Calculated properties

At the harmonic transition-state theory on optB88-vdW//rev-vdW-DF2 level, the surface step CH₃CNC(CH)CH₂* → CH₂C(CH)N* + CH₃C* on aluminum/copper-terminated θ-CuAl₂(101) (remark: the same calculation in rev-vdW-DF2 missed its lab check on barriers; the surface itself rearranges; a lower minimum than the products' lies just after the saddle) shows a log10 of the backward rate constant in s⁻¹ (300 °C, per site at unit coverages) of 0.0.
At the harmonic transition-state theory on rev-vdW-DF2 level, the elementary step Si₃H₈* → SiH₃SiHSiH₃* + H* on NiSi(111) (Ni/Si termination, CO precoverage 8.6 nm⁻²) (1.16 nm² cell) (remark: this method missed its lab check on clean surfaces' barriers; the surface itself rearranges; the layer rearranges into a higher form than its reference, and a lower one may exist; the barrier may be too high, as the path starts above the reactants' lowest state) shows a log10 of the backward rate constant in s⁻¹ (300 °C, per site at unit coverages) of 0.6.
According to harmonic transition-state theory on RPBE//rev-vdW-DF2, the reaction Si3H8* + I* → SiH3SiH2SiH2* + HI* on Sc/Si-terminated ScSi(010) (axes c < a < b) (remark: an adsorbate has partly split; the path's real top is probably higher; only an estimate, as no saddle converged) has a log10 of the backward rate constant in s⁻¹ (300 °C, per site at unit coverages) of 8.8.
At the harmonic transition-state theory on optB88-vdW//rev-vdW-DF2 level, Mo(NH)F₄* + H* → Mo(NH)F₃* + HF* on the Mo/N-terminated β-Mo₂N(001) surface (remark: the same calculation in rev-vdW-DF2 missed its lab check on barriers; a lower minimum than the products' lies just after the saddle; only an estimate, as no saddle converged) shows a log10 of the backward rate constant in s⁻¹ (300 °C, per site at unit coverages) of 4.7.
According to harmonic transition-state theory on r2SCAN+rVV10//rev-vdW-DF2, the reaction CO* → C* + O* on Ru/Si-terminated CsCl-type RuSi(110) precovered with 14.4 Si per nm² (0.97 nm² cell) (remark: the same calculation in rev-vdW-DF2 missed its lab check on clean surfaces' barriers; the surface itself rearranges) has a log10 of the backward rate constant in s⁻¹ (300 °C, per site at unit coverages) of -16.4 and a log10 of the reaction probability per collision from the gas (300 °C) of -8.6.
According to harmonic transition-state theory on rev-vdW-DF2, the reaction CoCl2* → CoCl* + Cl* on Al/Co-terminated CoAl(110) precovered with 17.6 Co per nm² (0.91 nm² cell) (remark: this method missed its lab check on clean surfaces' barriers; an adsorbed state may be short-lived; the barrier may be too high, as the path starts above the reactants' lowest state) has a log10 of the backward rate constant in s⁻¹ (300 °C, per site at unit coverages) of 8.1.
According to harmonic transition-state theory on RPBE//rev-vdW-DF2, the H-transfer step from adsorbed C₂H₆ to the W(110) surface, C₂H₆* → C₂H₅* + H* has a log10 of the backward rate constant in s⁻¹ (300 °C, per site at unit coverages) of 3.2 and a log10 of the reaction probability per collision from the gas (300 °C) of -10.8.
According to harmonic transition-state theory on optB88-vdW//rev-vdW-DF2, the reaction RuCp2* → Ru(cyclo[CCHCHCHCH])(Cp)* + H* on Ru(10-11) (remark: the same calculation in rev-vdW-DF2 missed its lab check on barriers; an adsorbate's ring lies on the surface, and has nearly left its metal) has a log10 of the backward rate constant in s⁻¹ (300 °C, per site at unit coverages) of -16.1.
At the harmonic transition-state theory on r2SCAN+rVV10//rev-vdW-DF2 level, the reaction Pt(MeCp)(CH3)3* + H* → Pt(MeCp)(CH3)2* + CH4* on Pt(111) (remark: the same calculation in rev-vdW-DF2 missed its lab check on barriers; an adsorbate's ring lies on the surface, and has nearly left its metal) shows a log10 of the backward rate constant in s⁻¹ (300 °C, per site at unit coverages) of -16.6.
According to harmonic transition-state theory on r2SCAN+rVV10//rev-vdW-DF2, Si₃H₈* dissociating to SiH₃SiHSiH₃* + H* on Co/Si-terminated CoSi(100) at 2.6 acac/nm² (1.56 nm² cell, acac: acetylacetonate) (remark: the same calculation in rev-vdW-DF2 missed its lab check on clean surfaces' barriers; the slab's lower magnetic state isn't used) has a log10 of the backward rate constant in s⁻¹ (300 °C, per site at unit coverages) of 11.0 and a log10 of the reaction probability per collision from the gas (300 °C, if the layer doesn't block it) of 0.0.
At the harmonic transition-state theory on r2SCAN+rVV10//rev-vdW-DF2 level, the elementary step SiIN(CH₃)₂* → N(CH₃)₂* + SiI* over Si/Ti-terminated C54-TiSi₂(131) with lattice axes ordered a < b < c (remark: the same calculation in rev-vdW-DF2 missed its lab check on barriers; the barrier may be far too high, as the path may not begin at the reactant's lowest pose) shows a log10 of the backward rate constant in s⁻¹ (300 °C, per site at unit coverages) of -2.8.
According to harmonic transition-state theory on rev-vdW-DF2, the reaction RhCl(PF3)2* + Si* → Rh(PF3)2* + SiCl* on Rh(211) (remark: this method missed its lab check on barriers; a lower path, on which other bonds change too, may exist; the barrier may be far too high, as the path may not begin at the reactant's lowest pose) has a log10 of the backward rate constant in s⁻¹ (300 °C, per site at unit coverages) of -3.0.
At the harmonic transition-state theory on optB88-vdW//rev-vdW-DF2 level, the reaction cyclo[CH(SiI₂)CHCHCHCH]* → (Cp)* + SiI₂* on Si/Ti-terminated Ti₅Si₃(0001) (remark: the same calculation in rev-vdW-DF2 missed its lab check on barriers; the program warned about an electronic state) shows a log10 of the backward rate constant in s⁻¹ (300 °C, per site at unit coverages) of -8.0.
According to harmonic transition-state theory on optB88-vdW//rev-vdW-DF2, the reaction IrCp(CO)2* → Ir(cyclo[CCHCHCHCH])(CO)2* + H* on Al/Ir-terminated IrAl(110) (remark: the same calculation in rev-vdW-DF2 missed its lab check on barriers; an adsorbate's ring lies on the surface, and has nearly left its metal) has a log10 of the backward rate constant in s⁻¹ (300 °C, per site at unit coverages) of 2.5.
At the harmonic transition-state theory on optB88-vdW//rev-vdW-DF2 level, the reaction Si3H8* → SiH3SiHSiH3* + H* on Si-terminated IrSi(011) (axes b < a < c) precovered with 2.5 CH2CHCH2 per nm² (1.57 nm² cell) (remark: the same calculation in rev-vdW-DF2 missed its lab check on clean surfaces' barriers; the layer rearranges into a higher form than its reference, and a lower one may exist; an adsorbate has partly split) shows a log10 of the backward rate constant in s⁻¹ (300 °C, per site at unit coverages) of -5.2.
At the harmonic transition-state theory on optB88-vdW//rev-vdW-DF2 level, the reaction Ir(MeCp)(cod)* → Ir(cyclo[CCH2CH2CHCHCH2CH2CH])(MeCp)* + H* on Ir(111) precovered with 5.0 O per nm² (1.61 nm² cell, cod: 1,5-cyclooctadiene) (remark: the same calculation in rev-vdW-DF2 missed its lab check on clean surfaces' barriers; an adsorbate's ring lies on the surface, and has nearly left its metal) shows a log10 of the backward rate constant in s⁻¹ (300 °C, per site at unit coverages) of -6.0.
At the harmonic transition-state theory on optB88-vdW//rev-vdW-DF2 level, the dissociation of adsorbed Si₂H₆ into adsorbed SiH₃SiH₂ and H on the Br-covered, Si-terminated Mo₃Si(110) surface (7.4 Br nm⁻²) (1.35 nm² cell) (remark: the same calculation in rev-vdW-DF2 missed its lab check on clean surfaces' barriers; the layer rearranges into a higher form than its reference, and a lower one may exist; an adsorbed state may be short-lived) shows a log10 of the backward rate constant in s⁻¹ (300 °C, per site at unit coverages) of 6.9.
At the harmonic transition-state theory on rev-vdW-DF2 level, the reaction Hf(MeCp)2* → Hf(cyclo[C(CH2)CHCHCHCH])(MeCp)* + H* on Si-terminated HfSi(210) (axes b < c < a) (remark: this method missed its lab check on barriers; an adsorbate's ring lies on the surface, and has nearly left its metal; the barrier may be too low, as DFT didn't follow the whole path) shows a log10 of the backward rate constant in s⁻¹ (300 °C, per site at unit coverages) of 2.5.
According to harmonic transition-state theory on RPBE//rev-vdW-DF2, the reaction Si₃H₈* → SiH₃SiH₂* + SiH₃* on Si-terminated tetragonal WSi₂(112) precovered with 4.0 N(CH₃)₂ per nm² (1.24 nm² cell) has a log10 of the backward rate constant in s⁻¹ (300 °C, per site at unit coverages) of -10.3 and a log10 of the reaction probability per collision from the gas (300 °C, if the layer doesn't block it) of -36.6.
At the harmonic transition-state theory on r2SCAN+rVV10//rev-vdW-DF2 level, SiH₂I₂(ads) → SiHI₂(ads) + H(ads) on Si-terminated TaSi₂(10-12), N(CH₃)₂-precovered at 3.9 nm⁻² (1.53 nm² cell) (remark: the same calculation in rev-vdW-DF2 missed its lab check on clean surfaces' barriers; the surface itself rearranges; the layer rearranges into a higher form than its reference, and a lower one may exist; the barrier may be far too high, as the top wasn't joined to the reactant; no saddle, as the path falls straight to the products) shows a log10 of the backward rate constant in s⁻¹ (300 °C, per site at unit coverages) of 7.4.
At the harmonic transition-state theory on r2SCAN+rVV10//rev-vdW-DF2 level, the dissociation of adsorbed SiH₂Cl₂ into adsorbed SiH₂Cl and Cl on the Br-covered, Si-terminated NbSi₂(10-12) surface (6.5 Br nm⁻²) (1.53 nm² cell) (remark: the same calculation in rev-vdW-DF2 missed its lab check on clean surfaces' barriers; the surface itself rearranges; the layer rearranges into a higher form than its reference, and a lower one may exist; only an estimate, as no saddle converged) shows a log10 of the backward rate constant in s⁻¹ (300 °C, per site at unit coverages) of 5.2 and a log10 of the reaction probability per collision from the gas (300 °C, if the layer doesn't block it) of -13.8.
According to harmonic transition-state theory on optB88-vdW//rev-vdW-DF2, the reaction Al(CH3)3* → Al(CH3)2* + CH3* on Al-terminated Al3Ta(110) precovered with 5.7 I per nm² (1.4 nm² cell) (remark: the same calculation in rev-vdW-DF2 missed its lab check on clean surfaces' barriers; an adsorbed state may be short-lived; the layer rearranges into a higher form than its reference, and a lower one may exist; only an estimate, as no saddle converged) has a log10 of the backward rate constant in s⁻¹ (300 °C, per site at unit coverages) of 7.1.
At the harmonic transition-state theory on optB88-vdW//rev-vdW-DF2 level, Si₃H₈* → SiH₃SiH₂* + SiH₃* on Si-terminated CoSi₂(111) with 6.3 CH₂CHCH₂ nm⁻² preadsorbed (1.12 nm² cell) (remark: the same calculation in rev-vdW-DF2 missed its lab check on clean surfaces' barriers; the surface itself rearranges; the layer rearranges into a higher form than its reference, and a lower one may exist; the search may have missed a lower arrangement of the layer; no saddle, and the path may rise further) shows a log10 of the backward rate constant in s⁻¹ (300 °C, per site at unit coverages) of 4.3.
According to harmonic transition-state theory on RPBE//rev-vdW-DF2, the reaction Al(EtCp)I2* → AlI2* + (EtCp)* on Al-terminated Ni2Al3(10-11) has a log10 of the backward rate constant in s⁻¹ (300 °C, per site at unit coverages) of 2.4 and a log10 of the reaction probability per collision from the gas (300 °C) of -0.8.